Computed values

[optB88-vdW] W₄Ru₆NiPt [P1]: N(E) within ~0.4 eV of E_F = 1.023 states/eV per atom
[M11] K₃TaSeTe₃ [R3m], Nb_Ta center, 1 in every 4 substituted: calculated maximum gap around the Fermi energy = 6.378 eV, calculated gap between the highest occupied and lowest unoccupied levels = 6.378 eV